First-principles data

Formula & Symmetry & System & Method & Remark & Result \\
\hline
the gas-phase dissociative ionization e⁻ + AlMe2(OiPr) → AlMe2⁺ + OiPr + 2 e⁻ & - & - & PBE0-D3(BJ)//ωB97X-D3(BJ) & not checked against measurements & thermochemical threshold E$_{th}$(0 K) 11.00 eV \\
HCOOH(ads) → HCO(ads) + OH(ads) on Ru(0001) & - & - & rev-vdW-DF2 & not checked against measurements & energy of reaction with all species adsorbed separately -0.51 eV \\
nitrogen-doped polar orthorhombic ZrO$_2$ (space group Pca2_1), N on 3.12% of anion sites, compensating V_O on 1.56% of O sites & - & (001) film at +2% biaxial strain, Zr32O61N2 cell & r2SCAN+rVV10 & not checked against measurements & tr(ε^S)/3 (static, relative) 27.3; through-thickness static dielectric constant at fixed strain 29.0; mean optical dielectric constant 5.13; ε$_a$ at fixed strain (static, long axis) 22.8; static dielectric constant along b at fixed strain 30.0; static dielectric constant parallel to the polarization axis c at constant strain 29.0 \\
amorphous GaZnO_x (Ga/Zn = 1/2) & - & O atom (bonded to 1 Ga and 3 Zn; 2.92 Å from the defect) at an O vacancy holding two H (charge 0; as two H on metals; the missing O was bonded to 2 Ga and 1 Zn; nearest metals Ga at 1.8 Å, Zn at 2.0 Å, Zn at 2.5 Å, Zn at 2.6 Å and Zn at 3.5 Å) & DFT-r2SCAN & not checked against measurements; a learned potential made the glass; includes a lasting rearrangement of the glass; with the core hole its sign may differ & ΔE$_B$(O 1s, initial state) with respect to the pristine-film O average 0.31 eV; initial-state oxygen 1s core-electron binding energy minus that of the same atom without the defect -0.17 eV \\
a shorted capacitor of polar (Pca21) Hf0.5Zr0.5O2 (001) between Mo(110) electrodes & - & 8 cation planes thick, ordered alloy, bcc Mo strained to fit the film, abrupt single-domain model, polarization counted from cubic fluorite, with 1/2 O added for each outermost cation at its top interface, polarized toward the top interface, at the interface that the polarization points away from & r2SCAN+rVV10 & not checked against measurements & interlayer spacing between the last cation layer of the film and the first electrode layer 2.79 Å; first-layer buckling of the electrode 0.26 Å; total Bader charge in the interface-side half of the electrode slab 3.06 e/nm²; Bader atomic charge averaged over the film's outermost O atoms -1.25 e; signed distance from the film's outermost cation plane to its outermost oxygen atom (outward positive) 1.48 Å \\
amorphous InGaO_x (In/Ga = 1/2) & - & O atom (bonded to 3 Ga; to 1 In and 3 Ga without the defect; 2.65 Å from the defect) at an O vacancy (charge 0; the missing O was bonded to 1 In and 3 Ga; nearest metals In at 1.8 Å, Ga at 1.9 Å, Ga at 2.3 Å, Ga at 2.3 Å and Ga at 3.2 Å) & HSE06 on r2SCAN geometries & such values missed their lab check; a learned potential made the glass & oxygen-17 quadrupolar coupling C_Q 4.63 MHz \\
clean (010)-oriented NiSi surface (Pnma convention, b shorter than a and c) & - & surface Ni atom (bonded to H and 4 Si, and to Si of the adsorbate; 0.2 Å above the adsorbate-free surface's top heavy atom) beside intact adsorbed SiH4, coverage 0.89 per nm² & RPBE ΔSCF on r2SCAN+rVV10 geometries & its lab check passed, but had no case like this; the thin slab distorts; the surface is metastable, as it has a lower form; its calibration, in a metal, may not carry over; at best metastable, as a reacted form is lower & Ni 2p3/2 binding energy (referenced to the Fermi level, calibrated to one measured line) 853.36 eV \\
gas-phase dissociative electron attachment e⁻ + C2F5CH=CH2 → C2F5⁻ + C2H3 & - & parent molecule: 3,3,4,4,4-pentafluoro-1-butene & ωB97M-V//ωB97X-D3(BJ) & not checked against measurements & thermochemical threshold E$_{th}$(0 K) 2.63 eV \\
isolated system of one neutral krypton atom and one neutral tellurium atom & - & lowest electronic state found, relative to the separate atoms & scalar-relativistic PBE0 & not checked against measurements & interatomic potential at 3.5 Å 0.044 eV; interatomic potential at 3.75 Å 0.010 eV \\
aqueous C6H6NO6³⁻ & - & singlet; ligand, in any protonation state: nitrilotriacetate & B3LYP-D4/C-PCM with 12 explicit outer waters & - & average number of hydrogen bonds donated to outer-sphere water molecules 0.0; mean number of hydrogen bonds donated to the solute by outer-shell water molecules 12.3 \\
clean TiN(100) surface & - & reaction Ru(PhEt)(Et-chd) → Ru(PhEt)* + Et-chd* (Ru(PhEt)(Et-chd) = (1-ethyl-1,4-cyclohexadiene)(ethylbenzene)ruthenium) at a full inhibitor layer of 3-hexyne (bound by hexyne → C6H9* + ½ H2; 2.8 per nm²), 1.78 nm² cell & r2SCAN+rVV10 & not checked against measurements; from a constrained structure, not a true saddle & ΔE‡ relative to the separated reactants 3.18 eV; barrier height measured from the adsorbed state 4.03 eV; change in transition-state energy due to the inhibitor (inhibited − uninhibited, most favorable site on each) 3.07 eV \\
Ir(111) (clean surface) & - & S atom (bonded to 2 H, and to Ir of the surface) of intact adsorbed H2S, coverage 0.98 per nm² & r2SCAN ΔSCF on r2SCAN+rVV10 geometries & at best metastable, as a reacted form is lower & S 2p3/2 binding energy (referenced to the Fermi level, calibrated to one measured line) 163.95 eV \\
InGaZnO$_4$ in the amorphous phase & - & Zn atom (bonded to 4 O at 1.93 to 2.06 Å), defect-free, quenched sample 1 & LAK on r2SCAN geometries & such values missed their lab check; a learned potential made the glass & nuclear quadrupole coupling constant C_Q of ⁶⁷Zn -20.6 MHz \\
bare NiSi(010), in the setting Pnma, whose b is the shortest axis versus amorphous SiO2 with 4.1 OH per nm² & - & initial uptake of MoCl5 after the inhibitor (dimethylamino)trimethylsilane (100 Pa; a full layer wherever it stays), precursor at 10 Pa & transition-state theory on rev-vdW-DF2//r2SCAN+rVV10 (no better than guessing on published processes) & this method missed its lab check on sticking probabilities; first steps on ideal surfaces, not a film's selectivity; one patch of a glass that a learned potential made; the slab has a lower form; this approach missed its lab check on selectivity; uptake on NiSi(010) may be too high & decades of uptake selectivity, NiSi(010) over SiO$_2$, at 250 °C 17.3 \\
(0001)-oriented α-quartz (SiO$_2$) with surface fluorine at an areal density of 9.7 atoms/nm² & - & etch step (*O)2SiF2 + CHF3(g) → (*O)SiF3 + *OCHF2 (CHF3 breaking the Si-O back bond), 1.44 nm² cell & HSE06-D3(BJ)//r2SCAN+rVV10 & one edge is a state of the slab's back & theoretical E$_g$ of the thin slab before reaction, surface states included 7.75 eV; highest occupied orbital energy of the initial slab on the absolute vacuum scale -10.33 eV; energy of the lowest unoccupied state of the initial slab, referenced to vacuum -2.58 eV; theoretical thin-slab bandgap (transition state, surface states included) 4.31 eV; theoretical electronic band gap of the product-adsorbed thin slab, with surface states included 7.74 eV \\
amorphous 10:1:1 indium-gallium-zinc oxide & - & O atom (bonded to 1 In and 2 Ga at 1.90 to 2.08 Å), defect-free, quenched sample 3 & HSE06 on r2SCAN geometries & such values missed their lab check; a learned potential made the glass & oxygen-17 quadrupolar coupling C_Q 4.26 MHz \\
bare Ge(001)-2×1 surface & - & reaction PH3(g) → PH2* + H* (dissociative adsorption; PH2 goes to the Ge atom and H to the Sn atom) at the two atoms of one dimer (bare Ge and bare Sn), 2.56 nm² cell & r2SCAN+rVV10 & not checked against measurements & energy of adsorption before reaction, with negative values for bound states -1.10 eV; energy of reaction, from isolated reactants to product -1.20 eV \\
gas-phase dissociative electron attachment e⁻ + WO2H(OiPr) → W(O)H(OiPr)⁻ + O & - & - & B2GP-PLYP-D3(BJ)//ωB97X-D3(BJ) & not checked against measurements & thermochemical threshold E$_{th}$(0 K) 6.61 eV \\
O vacancy filled by one H in amorphous In-Ga-Zn oxide, In:Ga:Zn atomic ratio 5:1:6 & - & charge +1, with H bonded to Ga at 1.63 Å, Zn at 1.72 Å, and 2.67 Å from the nearest O & DFT-r2SCAN & a learned potential made the glass; this method's wavenumbers just missed their lab check & top harmonic frequency among the H vibrations 1738 cm⁻¹; Bader charge of H -0.44 e \\
H:Si$_{0.5}$Ge$_{0.5}$(100)-(2×1) with both atoms of every dimer singly H-terminated & - & O atom (in C4H12HfO4; bonded to C and Hf, and to Si of the surface) of reacted Hf(OMe)4 (inserted into a surface Ge-Si bond), coverage 0.82 per nm² & HSE06 ΔSCF on r2SCAN+rVV10 geometries & its lab check passed, but had no case like this; one random arrangement of the alloy; other products may be lower & oxygen 1s ionisation energy referred to the adsorbate-free surface's vacuum level after calibration against a single measured line 537.64 eV \\
pair of bare Co(0001) and, as its reference, amorphous SiO$_2$ with 4.1 OH/nm² & - & initial uptake of HfCl4 after the inhibitor bis(dimethylamino)dimethylsilane (100 Pa; a full layer wherever it stays), precursor at 10 Pa & transition-state theory on rev-vdW-DF2//r2SCAN+rVV10 (no better than guessing on published processes) & this method missed its lab check on sticking probabilities; first steps on ideal surfaces, not a film's selectivity; one patch of a glass that a learned potential made; the slab has a lower form; this approach missed its lab check on selectivity; uptake on Co(0001) may be too high; uptake on SiO2 is rough & base-10 logarithm of the uptake rate on Co(0001) relative to SiO$_2$ at 150 °C 1.6; base-10 logarithm of the uptake rate on Co(0001) relative to SiO$_2$ at 250 °C 2.2 \\
amorphous SiBCN with 8% H (modelled as Si28B24N54C8H10) & - & one NH3 molecule, at one cell's bottleneck, in a ring of 3 Si, 4 B, 1 C and 6 N atoms, centred 1.67 Å from the nearest atom of the undisturbed glass, closest contact H to N 1.84 Å & r2SCAN+rVV10 & the glass is a bond-switching model; for the intact gas, which may also react with the glass; a lower path may be missing & length of the activated jump 4.5 Å; maximum displacement of any glass atom between the initial and final states of the hop 0.8 Å; E$_{TS}$ − E(shallower site) for that single hop at coarser settings 1.80 eV; single-hop migration barrier from the deeper site (coarser settings) 2.17 eV \\
tetramethylethylenediamine adsorbed on hydroxylated α-Al2O3(0001), with 15.3 bridging OH per nm² & - & coverage 0.73 per nm², intact & ωB97M-V//r2SCAN+rVV10 & not checked against measurements & adsorption energy (negative if bound) -1.18 eV \\
CHC/TiSi(210) adsorption system (Si-terminated surface, crystal axes chosen so that b < c < a) & - & - & r2SCAN+rVV10//rev-vdW-DF2 & the same calculation in rev-vdW-DF2 missed its lab check & formation energy relative to CH$_4$(g) and H$_2$(g) 3.11 eV \\
[RuF3(H2O)3] + F⁻ = [RuF4(H2O)2]⁻ + H2O in water & - & - & ωB97M-V/SMD//B3LYP-D4 with 12 explicit outer waters & this method missed its lab check; the method's mean absolute error on like measurements is 1.8 log units & log10 of the stability constant at 25 °C -1.0; standard molar Gibbs energy of reaction at 25 °C 5.8 kJ mol⁻¹ \\
adsorbed H$_2$O$_2$ on β-Si$_3$N$_4$(0001) terminated with 6.0 F plus 6.0 NH per nm² & - & coverage 0.67 per nm², intact & r2SCAN+rVV10 & - & net atoms-in-molecules (Bader) charge on the adsorbate 0.02 e; ΔE$_{vac}$ on adsorption -0.21 eV \\
gas-phase reaction Se(iPr)Cl → SeCl + iPr & - & - & a collision-limit estimate on PBE0-D3(BJ) & not checked against measurements & log₁₀ of the upper-bound high-pressure-limit rate coefficient in s⁻¹ at 200 °C -7.8; log₁₀ of the upper-bound high-pressure-limit rate coefficient in s⁻¹ at 300 °C -3.1; log₁₀ of the upper-bound high-pressure-limit rate coefficient in s⁻¹ at 400 °C 0.2 \\
CH$_3$NH$_2$ on tetragonal WSi$_2$(112) with Si termination & - & - & detailed balance with unit sticking on r2SCAN+rVV10//rev-vdW-DF2 & the same calculation in rev-vdW-DF2 missed its lab check on binding energies & log₁₀ of the desorption rate coefficient in s⁻¹ at 200 °C 2.2; log₁₀ of the desorption rate coefficient in s⁻¹ at 300 °C 4.7; log₁₀ of the desorption rate coefficient in s⁻¹ at 400 °C 6.4 \\
otherwise H-covered Si(001) with a (2×1) reconstruction & - & reaction SiH4(g) → SiH3* + H* (dissociative adsorption) at the two atoms of one dimer (bare Si and bare Si), 2.36 nm² cell & r2SCAN+rVV10 & - & R(Si-Si) in the transition-state geometry, new bond 2.84 Å; R(H-Si) in the transition-state geometry, new bond 1.61 Å; R(Si-H) in the transition-state geometry, bond broken 1.69 Å; lower bound on the imaginary frequency of the transition state 161 cm⁻¹ \\
CuAl$_2$ & I4/mcm & titanium substitutional on aluminum, rich limits set by the pure elements or spontaneous vacancies, ignoring other compounds & optB86b-vdW on r2SCAN geometries & not checked against measurements & defect formation energy of dissolved Ti, Cu-rich chemical potentials, bulk Ti reference -0.44 eV; defect formation energy of dissolved Ti, Al-rich chemical potentials, bulk Ti reference -0.20 eV \\
Al–Cl bond cleavage in Al(CH$_3$CH(CH$_2$)CH$_3$)2Cl* to give Al(CH$_3$CH(CH$_2$)CH$_3$)2* and Cl* on the Al-terminated (110) surface of Al$_3$Ti & - & - & optB88-vdW//rev-vdW-DF2 & this method puts whole depositions too far uphill & energy of reaction with all species adsorbed separately 0.07 eV \\
the third transition state in the aqueous cleavage of the Ge-O bond of Ge(GeH3)3-OH (a cluster model of germanium) by HF2⁻ & - & 3 further explicit waters, etchant at 1 mol/L, associative path; at this point: Ge-O breaks and 2 H transfers & B3LYP-D4/C-PCM & - & Ge-O bond distance (bond to the leaving group) 2.125 Å; magnitude of the unstable-mode frequency 674 cm⁻¹ \\